{"compound": "Fe6CoGe", "space_group": "I4/mmm", "method": "r²SCAN", "bulk modulus B0 [GPa]": 174}
{"compound": "Ag3 Cs1 Se5 Tb2", "space_group": "Cmcm, orthorhombic", "method": "r2SCAN+rVV10", "bulk modulus B0 [GPa]": 49}